First-principles data

Task: estimate the DFT-r2SCAN result for HfTaGaC (space group R3m).
Answer: shear modulus G 97.4 GPa and Young's modulus E 247 GPa

Task: estimate the r2SCAN+U result for MnLi3Br2Cl3 (space group Pm).
Answer: formation energy from the elements -1.76 eV/atom

Task: estimate the PBE+U result for FeSbO4 (space group Cm).
Answer: net magnetic moment μ 0.28 μB/atom

Q: What does DFT-PBE give for FeNaO3 (space group R-3)?
A: The ρ is 3.71 g/cm3, the decomposition energy (negative if stable) is -14 meV/atom and the cohesive energy (E_coh) is 4.42 eV/atom.

Q: What does DFT (LDA) give for BiGeTe3 (space group R-3)?
A: The average volume per atom is 31.4 Å³ per atom.

Task: estimate the HSE06+D3 result for GaLiI4 (space group P21/c).
Answer: calculated smallest direct gap 3.41 eV, ρ 4.79 g/cm3 and decomposition energy (negative if stable) -25 meV/atom

Task: estimate the DFT-r2SCAN result for Rh4NaCsAs4 (space group P4/mmm).
Answer: formation energy from the elements -0.67 eV/atom

Q: What does PBEsol+DMFT at 600 K give for Fe2O3 (space group C2/m) (double counting: following, kelvin: 600)?
A: The relative DMFT spectral weight of the magnetic ions at the poorer gap edge (taken as 0 for no gap or a gap set by a wide band) is 39 %.